Within B2GP-PLYP-D3(BJ)//ωB97X-D3(BJ), the gas-phase ion-pair formation e⁻ + TiCp(NMe2) → TiCp⁺ + NMe2⁻ + e⁻ (remark: not checked against measurements) is found to have a thermochemical reaction threshold ΔE(0 K) of 8.76 eV.